Simulation summary

Task: estimate the r2SCAN+U result for Ba3CoSb2O9 (space group P-3m1).
Answer: average Bader volume of Ba 21.3 Å^3, average Bader volume of Co 9.1 Å^3, average Bader volume of Sb 8.9 Å^3 and average Bader volume of O 12.8 Å^3

Q: What does r2SCAN shifted to the HSE06 gap give for IrNpSrO6 (space group #163)?
A: The n(0) is 2.36, the ion-clamped dielectric constant is 5.59, the real part of the complex refractive index at 589 nm is 2.68, the zero-frequency electronic birefringence Δn(0) is 0.459, the birefringence at 589 nm is 0.844 and the direct-transition absorption onset at α = 1 × 10⁴ cm⁻¹ is 1.74 eV.

Task: estimate the r2SCAN+rVV10 result for Rb3ThPu2S6 (space group C2/m).
Answer: formation energy per atom -2.0 eV per atom

Task: estimate the r2SCAN shifted to the HSE06 gap result for ScAgO2 (space group #194).
Answer: direct-transition absorption onset at α = 1 × 10⁴ cm⁻¹ 4.47 eV, computed absorption onset energy minus bandgap 0.92 eV, direct-transition absorption onset at α = 10 × 10⁴ cm⁻¹ 4.52 eV, 589 nm absorption coefficient due to k-conserving transitions 0.00 per μm and ideal solar cell efficiency η (thickness L = 0.5 μm, direct absorption) 0.0 %